DFT results

According to B3LYP-D4/C-PCM, the second intermediate in the aqueous cleavage of the Si-O bond of Si(OSiH3)2(OH)-OH (a cluster model of SiO2) by HO2⁻ (keeping its O-O bond) (3 further explicit waters, etchant at 1 mol/L, associative path; at this point: adduct) has a Si-O distance (bond to the leaving group) of 2.023 Å.
According to HSE06 on r²SCAN+rVV10 geometries, (Li, P) co-doped layered hexagonal AlN with 12.5% Li and 12.5% P on the cation sites, layers held flat (zero stress, one Al$_{36}$Li$_{6}$P$_{6}$N$_{48}$ special quasirandom structure (SQS)) (remark: this method missed its lab check) has a computed band gap (counting any defect levels) of 1.62 eV.
According to r²SCAN, Cu on Ta's site in rock-salt TaC in Fm-3m (remark: not checked against measurements) has a lowest principal value of the elastic dipole (positive if it expands the crystal) of -1.1 eV, a middle principal value of the elastic dipole (positive if it expands the crystal) of -1.1 eV and a highest principal value of the elastic dipole (positive if it expands the crystal) of -0.2 eV.
At the ωB97M-V//ωB97X-D3(BJ) level, the pre-reactive complex of the abstraction Ta(CH$_{3}$O)$_{5}$ + NH$_{2}$ → Ta(CH$_{3}$O)$_{4}$(HCHO) + NH$_{3}$ in the gas phase (multiplicity: doublet) (remark: not checked against measurements) shows an enthalpy at 298 K relative to the separated reactants of -52.6 kJ/mol.
At the rev-vdW-DF2 level, outward diffusion of O at the Si/Ti-terminated C54-TiSi2(131) surface (axes a < b < c, 1.4 O atoms/nm², from its most stable site up to 2.15 Å deep to that on the surface) (remark: not checked against measurements; run without spin, though it may be magnetic) shows an overall barrier (without zero-point energy) of 0.14 eV, a zero-point correction to the barrier of -0.02 eV and a rate prefactor (300 °C) of 5.8e+12 s⁻¹.
At the LC-ωPBE-D3(BJ)/SMD//B3LYP-D4 level, the rupture of the Si–N linkage upon H$_{2}$PO$_{4}$⁻ attack on Si(OH)$_{2}$F–NHSiH$_{3}$ (a molecular model of silicon nitride) in aqueous media (1 M etchant, 3 more waters treated explicitly, associative channel) (remark: this method missed its lab check; ωB97M-V's Si-N barriers are far below those from measured etch rates) shows a Gibbs energy barrier at 25 °C (largest rise from the reactants or any minimum reached first) of 30.9 kJ/mol and a log10 of the Eyring rate per bond in s⁻¹ (25 °C, 1 mol/L of etchant) of 7.4.
At the transition-state theory on r²SCAN+rVV10 level, the reaction Zn-O + H2O → Zn-OH + H-O of one molecule with one Zn-O bond in amorphous ZnSnO3 (at one 2.06 Å bond picked as typical, with the attacked Zn bonded to 5 O, and the leaving O to 2 Sn and 2 Zn at angles of 104°, 109° and 110° to the bond) (remark: not checked against measurements; a learned potential made the glass; other bonds change too; the search is unsure in glasses with a metal; the highest of 2 saddles; the H passes by way of another atom; a higher saddle may lie on the way; no tunnelling or back reaction) shows a log10 of the rate constant in s⁻¹ (once the molecule is beside the bond, 400 °C) of 10.7 and a log10 of the rate constant in s⁻¹ (once the molecule is beside the bond, 900 °C) of 11.9.
At the RPBE//r²SCAN+rVV10 level, the removal of one surface atom as TiF4(g) on tetragonal SrTiO$_{3}$(001) with TiO$_{2}$ termination, initially bare, after exchange of 2.5 O/nm², each for 2 F (lateral cell area of 1.21 nm²) (remark: not checked against measurements; an upper bound) shows a removal energy (at the easiest site found, with any ligands taken from the surface) of 3.23 eV.
According to ωB97M-V/SMD//B3LYP-D4, HF$_{2}$⁻-mediated Ti–O bond cleavage in the Ti(OH)$_{3}$-OSi(OH)$_{3}$ cluster model of titanium silicate in aqueous solution (3 extra explicit H2O, [etchant] = 1 M, incoming ligand coordinates to the metal first) (remark: this method missed its lab check; includes the metal's uptake of water; the metal may hold too few waters; forms with a further bridge, which can be much lower, were left out) has a Gibbs energy of the reactant complex relative to the separated reactants (25 °C) of -11.5 kJ/mol, a Gibbs energy of the first intermediate relative to the separated reactants (with the bond whole and a new group other than water on the metal, 25 °C) of -36.6 kJ/mol, a Gibbs energy of the second transition state relative to the separated reactants (Ti-F forms, 25 °C) of -23.2 kJ/mol and a Gibbs energy of the third transition state relative to the separated reactants (H transfer, 25 °C) of -29.9 kJ/mol.
At the harmonic transition-state theory on optB88-vdW//rev-vdW-DF2 level, the reaction of adsorbed NH$_{2}$ with adsorbed O to form adsorbed NH and adsorbed OH on the Al-terminated (10-11) facet of Ni$_{2}$Al$_{3}$ (remark: the same calculation in rev-vdW-DF2 missed its lab check on barriers) shows a log10 of the forward rate constant in s⁻¹ (200 °C, per site at unit coverages) of 1.4, a log10 of the forward rate constant in s⁻¹ (300 °C, per site at unit coverages) of 3.4, a log10 of the forward rate constant in s⁻¹ (400 °C, per site at unit coverages) of 4.8 and a log10 of the backward rate constant in s⁻¹ (300 °C, per site at unit coverages) of 9.3.
At the LAK on r²SCAN geometries level, a Ga atom (neighbours O at 1.83, 1.83 and 1.84 Å; H at 1.57 Å; nearest metal In at 3.21 Å; 1.58 Å from the defect) at interstitial H (charge -1; as H on metal; nearest metals Ga at 1.6 Å, In at 2.1 Å, In at 2.6 Å, In at 3.2 Å and In at 3.5 Å) in amorphous oxide of In and Ga in the atomic ratio 2:1 (remark: such values missed their lab check; a learned potential made the glass; usually not the lowest form at this charge) shows a quadrupole coupling C_Q of ⁷¹Ga of 9.8 MHz and a field-gradient asymmetry η of 0.33.
At the PBEsol level, cubic zinc-blende GaN with 16.7% of the cations substituted by Sr and 16.7% by Sn (zero stress, one Ga$_{32}$Sr$_{8}$Sn$_{8}$N$_{48}$ special quasirandom structure (SQS)) (remark: the same calculation in HSE06 missed its lab check) shows a computed band gap (counting any defect levels) of 0.21 eV.
According to r²SCAN ΔSCF on r²SCAN+rVV10 geometries, a C atom (bonded to H and 2 C; one of 3 alike) of intact adsorbed Sc(MeCp)3 on α-cristobalite SiO2(101) with 4.9 single silanols per nm² (coverage 0.61 per nm²) (remark: its lab check passed, but had no case like this; partly dissociated, with a bond stretched by over 18%) has a core-level C 1s binding energy (from the vacuum level of the adsorbate-free surface, calibrated to one measured line) of 288.37 eV.
According to ωB97X-D3(BJ), the gas-phase ligand exchange SnCl2 + SiH3N(CH3)2 → Sn(N(CH3)2)Cl + SiH3Cl has a reaction entropy at 298 K and 1 bar of -16.6 J/(mol K) and a zero-point contribution to the reaction enthalpy of -0.1 kJ/mol.
At the PBE0-D3(BJ)/SMD//B3LYP-D4 level, the wet-etch step in which aqueous F⁻ breaks the Si-Ge bond of the SiGe cluster model SiH$_{2}$(GeH$_{3}$)-GeH$_{3}$ (1 M etchant, 6 more waters treated explicitly, associative channel) (remark: this method missed its lab check; the change with temperature is unreliable; ωB97M-V's barriers for Ge and SiGe are far above those from measured etch rates) shows a log10 of the Eyring rate per bond in s⁻¹ (80 °C, 1 mol/L of etchant) of -1.0.
At the rev-vdW-DF2 level, the reaction Hf(NH2)CpCl* → HfCpCl* + NH2* on Hf/N-terminated HfN(100) (remark: this method puts whole depositions too far uphill) shows a reaction energy (each species adsorbed separately) of 0.59 eV.
At the RPBE//rev-vdW-DF2 level, the reaction Ni(CH2CHCH2)(Cp)* → Ni(CH2CHCH2)* + (Cp)* on Al-terminated NiAl(100) (remark: this method puts whole depositions too far uphill) shows a reaction energy (each species adsorbed separately) of -1.40 eV.
According to r²SCAN, a Ga atom (bonded to 5 O; to 4 O without the defect; 3.14 Å from the defect) at an O vacancy with one H 3.1 Å away (charge -1; as H on metal; the missing O was bonded to 2 Ga and 1 Zn; the metals nearest to the vacant site are In at 1.8 Å, Zn at 2.1 Å, Ga at 2.7 Å, In at 3.0 Å and Ga at 3.1 Å) in a-In–Ga–Zn–O with cation ratio In:Ga:Zn = 1:1:2 (remark: such values missed their lab check; a learned potential made the glass; it may ionize in a larger cell; metals trap two of the electrons, and in HSE06 such forms are almost never as stable as charge +1) has a quadrupole coupling C_Q of ⁷¹Ga of 17.1 MHz and a field-gradient asymmetry η of 0.20.
At the r²SCAN+rVV10//rev-vdW-DF2 level, solid Ga(C14H23N2O2)(Me)2 (C14H23N2O2 has SMILES CC(C1=NC(C(C)C)CO1)=C1[N-]C(C(C)C)CO1) (molecular crystal, s.g. P212121, 8 f.u. per primitive cell, hypothetical, aluminum-analogue packing) (remark: the same calculation in rev-vdW-DF2 missed its lab check on differences between like compounds) shows a static sublimation energy (no vibrations) of 120.6 kJ/mol and a sublimation enthalpy at 298 K (estimated as the static energy minus 2RT) of 115.7 kJ/mol.
According to r²SCAN, scandium-doped InP (F-43m) with a dopant concentration of 3.1×10²⁰ atoms/cm³ (1.56% of the indium replaced) (periodic dopant array, charge state q = 0, cell fixed to the undoped r2SCAN+rVV10 lattice, no SOC) (remark: not checked against measurements) has a dopant scattering potential for electrons (rms matrix element times cell volume, between states 0.93 Å⁻¹ apart and 0.88 eV from the band edge) of 110 eV Å³.
At the HSE06 level, N on O's site near the interface of amorphous SiO$_{2}$ on amorphous InGaZnO$_{4}$ (model 2) (z = 1.5 Å into amorphous InGaZnO$_{4}$, with z = 0 at interface 1) (remark: one site in one model; a metastable level; the glass itself may hold the carrier; the defect moves or rebonds away from this site; includes a wider rearrangement of the stack; an unsure charge correction; this method missed its lab check) shows a transition level above valence band of amorphous InGaZnO4 (+5/+4) of 2.09 eV.
At the r²SCAN level, the V_N–O complex in Ti$_{2}$AlN in P6$_{3}$/mmc (O coordinated by 6 Ti) shows a vibrational energy ħω of O in the fixed host (lowest of three modes) of 52 meV, a vibrational energy ħω of O in the fixed host (middle of three modes) of 59 meV and a vibrational energy ħω of O in the fixed host (highest of three modes) of 59 meV.
At the r²SCAN level, interstitial Fe in zinc-blende GaAs in F-43m (net spin 4 μB at charge +2 and 3 μB at charge +1, in a metastable form at charge +2) (remark: one charge would lose its carrier to a band; this method missed its lab check) shows a transition level above valence band (+2/+1) of -0.21 eV and a transition level below conduction band (+2/+1) of 1.17 eV.
At the r²SCAN level, an added argon atom in amorphous TiSi (in one cell, at the most stable site, with nearby atoms Ti 2.50, Ti 2.67, Si 3.13 Å away) (remark: a most stable site has a host atom moved to another place, and a lower one may have been missed; a learned potential made the glass) shows a vibrational frequency of Ar in the fixed host (lowest of three modes) of 166 cm⁻¹, a vibrational frequency of Ar in the fixed host (middle of three modes) of 186 cm⁻¹ and a vibrational frequency of Ar in the fixed host (highest of three modes) of 213 cm⁻¹.
According to HSE06 on r²SCAN geometries, an In atom (bonded to 5 O; 3.91 Å from the defect) at interstitial H (charge +1; as a hydroxyl; nearest metals Ga at 2.7 Å, In at 2.7 Å, In at 2.8 Å, In at 2.9 Å and In at 3.0 Å) in amorphous In-Ga-Zn oxide (In:Ga:Zn = 4:1:1) (remark: such values missed their lab check, which had only other elements; a learned potential made the glass; includes a lasting rearrangement of the glass) has a quadrupole coupling C_Q of ¹¹⁵In of -383 MHz.
According to r²SCAN, a Zn atom (bonded to 4 O; 2.63 Å from the defect) at interstitial H (charge +1; as a hydroxyl; nearest metals Ga at 2.5 Å, Zn at 2.6 Å, Ga at 3.2 Å, Zn at 3.3 Å and Ga at 3.3 Å) in amorphous oxide of Ga and Zn in the atomic ratio 2:1 (remark: such values missed their lab check; a learned potential made the glass; includes a lasting rearrangement of the glass) has a quadrupole coupling C_Q of ⁶⁷Zn of 33.9 MHz and a field-gradient asymmetry η of 0.59.
At the ωB97M-V/C-PCM//B3LYP-D4 level, the aqueous oxidation of the Ge-Si bond of Ge(OH)F2-SiH3 (a cluster model of SiGe) by HO2⁻ (3 further explicit waters, etchant at 1 mol/L, a second alternative to the lowest path found, multistep oxidation) (remark: this method missed its lab check; ωB97M-V's barriers for Ge and SiGe are far above those from measured etch rates) shows a Gibbs energy barrier at 25 °C (largest rise from the reactants or any minimum reached first) of 136.6 kJ/mol.
At the r²SCAN level, 4H-SiC (P63mc) with Cd on 2.78% of the Si sites (1.3×10²¹ cm⁻³) (periodic array of neutral dopants, site beside 4 C (hexagonal), at the undoped r2SCAN lattice, site symmetry 3m, no spin-orbit coupling) (remark: not checked against measurements) shows a computed band gap of the undoped host of 2.605 eV.
According to r²SCAN on HSE06 geometries, F on O's site next to Y on Hf's site in monoclinic HfO2 in P21/c (charge +1, spin 1/2, on the O site with 3 Hf at a mean 2.08 Å, about C1 symmetry, nucleus: F with 2 Hf at 2.11 to 2.26 Å and 1 Y at 2.23 Å, part of the defect, 2.82 Å from the atom with the most spin) (remark: in a test radical the isotropic part was over 25% off the all-electron value) has an isotropic ¹⁹F hyperfine coupling a of 0.56 MHz and an axial ¹⁹F hyperfine coupling b (A∥ = a + 2b) of 4.51 MHz.
At the r²SCAN level, C$_{i}$-Au$_{Si}$ in c-Si (spin magnetic moments of 2 and 1 μB in charge states +1 and 0, respectively) (remark: the same atoms are lower as another defect; the spin is unsure; such energies were too low in their lab check) shows a vertical emission energy if radiative (electron capture at charge +1) of 0.68 eV and a vertical photoionization energy (hole release from charge +1) of 0.09 eV.
According to PBEsol on rescaled r²SCAN geometries, diffusion of interstitial bromine in TiSi in Pnma (stable configuration: substitutional Br on the Si sublattice plus the ejected Si atom) (remark: not checked against measurements; the lowest interstitial has a host atom off its site, which may take a high barrier to reach; in the undisturbed crystal it would dissolve less, bind to vacancies more strongly and perhaps move faster; the small cell strains the interstitial, raising its energy; the small cell strains the saddle, raising its energy; reaching this path from the most stable site may cost more) has a migration barrier for diffusion in three dimensions (without zero-point energy) of 1.77 eV and a migration barrier for diffusion in three dimensions (with zero-point energy from r2SCAN) of 1.76 eV.
According to TASK on r²SCAN geometries, selenium-doped R3m InGaZnO$_{4}$ with a dopant concentration of 1.4×10²¹ cm⁻³ (11.1% of the gallium sites) (crystalline, Ga and Zn in distinct layers, ordered neutral dopants, lattice constants fixed at pristine r2SCAN values, dopant site symmetry m, SOC neglected) (remark: not checked against measurements; another form is close in energy, and other methods may prefer it) has a computed mean energy of the second-lowest minority-spin impurity band in the gap (above the valence band edge) of 2.12 eV, a computed bottom of the second-lowest minority-spin impurity band in the gap (above the valence band edge) of 2.07 eV, a computed top of the second-lowest minority-spin impurity band in the gap (above the valence band edge) of 2.15 eV, a filling of the second-lowest minority-spin impurity band in the gap of 0.0 %, a share on Se of the second-lowest minority-spin impurity band in the gap of 52 % and a share on Se's neighbors of the second-lowest minority-spin impurity band in the gap of 32 %.